Sc2ZrSb3 in I4/mmm
functional: r2SCAN+rVV10
interband part of Im ε(ω) at a photon energy of 0.5 eV: 13
interband part of Im ε(ω) at a photon energy of 0.75 eV: 12
interband part of Im ε(ω) at a photon energy of 1 eV: 11
interband part of Im ε(ω) at a photon energy of 1.25 eV: 11
interband part of Im ε(ω) at a photon energy of 1.5 eV: 12
interband part of Im ε(ω) at a photon energy of 2 eV: 14